compound & symmetry & theory & formation energy [eV/atom] \\
\hline
Ir3Ga & Fm-3m & r2SCAN meta-GGA & 0.18 \\
Sc3AsS3 & Cm & r2SCAN meta-GGA & -1.62 \\
La2Ni4InSi3 & P-4m2 & r2SCAN meta-GGA & -0.67 \\
Nb3PtS8 & P-3m1 & rev-vdW-DF2 & -0.99 \\
ScTi2In3 & Cmmm & RPA@r²SCAN & -0.27 \\
HRhS2 & Pmn2_1 & PET-MAD-S 1.6+D3(BJ) (machine-learned potential) & -0.51 \\
Fe2Mn & C2/m & PET-OMat-S (machine-learned potential) & 0.04 \\
CrRh4RuAl2 & P4/mmm & r2SCAN meta-GGA & -0.50 \\
Pd5S5O3 & Cm & DFT (PBEsol) & -0.26 \\
BaPd2Al5 & Immm & PET-OMat-S (machine-learned potential) & -0.59 \\
InGaAl4Bi2Sb4 & Cm & HSE06 hybrid DFT & -0.18 \\
Y2CoPt & P4/mmm & DFT (PBEsol) & -0.63 \\